Calculated properties

r2SCAN meta-GGA run on a-InGaZnO4, O atom (of a hydroxyl; neighbours In at 2.14 Å (which has 6 O), Zn at 2.21 Å (6 O); H at 0.981 Å; 0.98 Å from the defect) at interstitial H (charge +1; as a hydroxyl; nearest metals Zn at 2.5 Å, Zn at 2.5 Å, In at 2.6 Å, In at 2.8 Å and In at 3.1 Å) (remark: not checked against measurements; a learned potential made the glass; includes a lasting rearrangement of the glass; without the cell's charged background, about 0.2 eV higher per unit of positive charge; with the core hole its sign may differ) finished: ΔEB(O 1s, initial state) with respect to the pristine-film O average = 0.24 eV, ΔEB(O 1s, initial state) with respect to the same site in the defect-free cell = 0.76 eV